Simulation summary

Formula & Symmetry & Method & ħω at interband Im ε = 1 (best-conducting or mean polarization) [eV] & Energy of the first plasmon for the polarisation of highest conductivity or averaged over polarisations [eV] \\
\hline
Ge4Mo3N9 & P-6m2, no. 187 & r²SCAN, for the best-conducting or the mean polarisation & 1.03 & 0.75 \\